When CrMn2Pt in Fm-3m is calculated with PET-OMat-S (machine-learned potential), the volume is 14.1 Å³/atom.
We ran PBEsol on tetragonal ZrTiPd2Cu2Al2 in P-4m2, tetragonal and found that its density of states N(E) averaged over approximately EF ± 0.2 eV is 0.462 states/eV per atom.
We ran HLE16 on triclinic C9H5N in P-1, triclinic (remark: doubtful) and found that its electron effective mass m* is 3.73 mₑ.
We ran r²SCAN+rVV10 on Ca2WSeO8 in P2/c (+2.25% uniaxial strain along [100]) and found that its calculated smallest direct gap is 4.555 eV.